* Y4RuNi3 (P4/mmm), neutral Ni vacancy (site 1 of 2), 32-atom cell: N12 mean density of states in a window of roughly ±0.4 eV centred on EF 0.609 states/eV per atom
* 2H-TaSe2 (P63/mmc), Hf substituting for Ta, 1 in 8: HISS (remark: doubtful: the cells may differ in a second way, such as a distortion that only some of them made, so their differences needn't come from the stated change) mean density of states in a window of roughly ±0.4 eV centred on EF 0.341 states/eV per atom
* intermetallic La4Y6Pd3Pt (P1, triclinic): r2SCAN mean density of states in a window of roughly ±0.4 eV centred on EF 1.131 states/eV per atom, ΔH_mix relative to La2Y3Pt2 (C2/m) and La2Y3Pd2 (C2/m) -0.416 meV/atom
* Y6Ge3Se2Te (C2/m), neutral Ge vacancy (site 1 of 2), 36-atom cell: r2SCAN mean density of states in a window of roughly ±0.4 eV centred on EF 0.199 states/eV per atom
* intermetallic Al2W5 (R-3m, rhombohedral): LDA mean density of states in a window of roughly ±0.4 eV centred on EF 0.732 states/eV per atom
* Ti8C3N4 (C2/m, monoclinic), Si(C) (site 2 of 2), on 1 of 6 sublattice sites: MS0 mean density of states in a window of roughly ±0.4 eV centred on EF 0.346 states/eV per atom
* cubic Laves phase HfFe2: SCAN mean density of states in a window of roughly ±0.4 eV centred on EF 0.528 states/eV per atom, near-EF spin polarization -8.32 %, largest on-site spin moment 2.232 μ_B
* palladium platinum telluride Pd2Pt3Te (C2/m, monoclinic): vdW-DF3-opt2 (remark: doubtful: the average over energy may be far from the value at the Fermi level itself, and can even change the other way) mean density of states in a window of roughly ±0.4 eV centred on EF 0.751 states/eV per atom
* niobium selenide Nb3Se4 (P63/m, hexagonal), P(Se) (6-fold site), on 1 of 24 sublattice sites: SOGGA11 mean density of states in a window of roughly ±0.4 eV centred on EF 0.451 states/eV per atom
* Ta2V3Ni (R-3m), neutral Ta vacancy, 24-atom cell: HISS mean density of states in a window of roughly ±0.4 eV centred on EF 0.697 states/eV per atom
* intermetallic Mg4IrRh3 (R-3m, rhombohedral): HSE06 mean density of states in a window of roughly ±0.4 eV centred on EF 0.371 states/eV per atom
* fcc Cu, vanadium at a substitutional site, with 12.5% vanadium: r2SCAN mean density of states in a window of roughly ±0.4 eV centred on EF 0.475 states/eV per atom, near-EF spin polarization 21.90 %, total spin magnetic moment of the cell 3.048 μ_B, largest on-site spin moment 2.284 μ_B
* intermetallic AgCu7 (Fmmm, orthorhombic), Co(Cu) (site 2 of 3), on 1 of 28 sublattice sites: r2SCAN mean density of states in a window of roughly ±0.4 eV centred on EF 0.302 states/eV per atom, near-EF spin polarization -5.48 %, largest on-site spin moment 1.894 μ_B
* zirconium titanium molybdenum nitride Zr2TiMo3N6 (P312, trigonal), V(Mo)⁰ (site 2 of 3), simulation box of 36 atoms: r2SCAN mean density of states in a window of roughly ±0.4 eV centred on EF 0.357 states/eV per atom
* intermetallic Co3PdNi4 (R3m, rhombohedral), Cu(Ni) (site 2 of 4), with 25% copper: PBEsol mean density of states in a window of roughly ±0.4 eV centred on EF 1.123 states/eV per atom, near-EF spin polarization -60.74 %, total spin magnetic moment of the cell 7.051 μ_B, largest on-site spin moment 1.808 μ_B
* ordered LaGa0.5Al2.5 (Amm2, orthorhombic): PBEsol mean density of states in a window of roughly ±0.4 eV centred on EF 0.351 states/eV per atom
* Hf4CuZn (P4/mcc): HSE06 mean density of states in a window of roughly ±0.4 eV centred on EF 0.824 states/eV per atom
* intermetallic Cu4Au4In (Cm, monoclinic): BLYP mean density of states in a window of roughly ±0.4 eV centred on EF 0.279 states/eV per atom
* B2 CoAl, In(Al), on 1 of 16 sublattice sites: HSE06 mean density of states in a window of roughly ±0.4 eV centred on EF 0.252 states/eV per atom
* ZrTiPt2Se6Te2 (Cm, monoclinic): BEEF-vdW mean density of states in a window of roughly ±0.4 eV centred on EF 0.383 states/eV per atom
* V2Al3 (P4132): MVS mean density of states in a window of roughly ±0.4 eV centred on EF 0.743 states/eV per atom
* intermetallic CaY2Cu2Al7 (R-3m, rhombohedral): TM mean density of states in a window of roughly ±0.4 eV centred on EF 0.395 states/eV per atom
* Zr2Ni4AlSb (C2/m): PBEsol mean density of states in a window of roughly ±0.4 eV centred on EF 0.560 states/eV per atom
* RuCo2PtAl4 (R-3m), neutral Ru-on-Pt antisite, 32-atom cell: r²SCAN+rVV10 mean density of states in a window of roughly ±0.4 eV centred on EF 0.253 states/eV per atom